Simulation summary

Formula & Symmetry & Case & Functional & Remark & Result & experiment \\
\hline
barium copper oxide (BaCu2O4) & Fmmm, #69 & - & Slack's formula on r²SCAN+U's elastic constants & - & Slack-model lattice thermal conductivity κ_L at room temperature 0.9 W m-1 K-1 & - \\
TlSbSeS & P-1, #2 & - & r²SCAN+rVV10 & - & magnetization M 0.0 Bohr magnetons per atom & - \\
HfB2O5 & P1, #1 & - & r²SCAN & - & theoretical density 6.34 g/cm3; atomisation energy per atom 7.07 eV/atom & - \\
potassium silver gold sulfide (K2AgAuS2) & C2/m, #12 & - & r²SCANh & without LO-TO splitting & maximum zone-center phonon frequency (no LO-TO splitting) 354 cm-1 & - \\
hafnium zirconium nitride (Hf2Zr3N4) & P-3m1, #164 & - & r²SCAN & - & a* minus b* in the CIE L*a*b* colour space -9.0 & - \\
ZnBe4C5N10 & I-4, #82 & gap: HSE06, wavelength: 355, thickness: 500 & r²SCAN & - & calculated Kane parameter E_p for the transition across the lowest direct bandgap 0.02 eV & - \\
PtIr4OsTa3Y3Sb6 & P-62m, #189 & (0001) surface plane & r²SCAN & - & surface energy 1.1 J m⁻² & - \\
AlB2 & Cmcm & - & r²SCAN & - & theoretical density 2.82 g/cm3; E_compound − E_competing phases 38 meV per atom; atomisation energy per atom 5.35 eV/atom; density of states at the Fermi level 0.11 per eV per atom & AlB2 (hexagonal, P6/mmm): density = 3.19 g/cm³ (X-ray) \\